DFT results

| compound | space group | functional | effective mass of holes in the a direction [m0] | effective mass of holes along c* [m0] | hole eff. mass (b direction) [m0] |
|---|---|---|---|---|---|
| Li$_{4}$GaCr$_{3}$O$_{8}$ | P2/m | r²SCAN+U | 3.6 | 20 | 32 |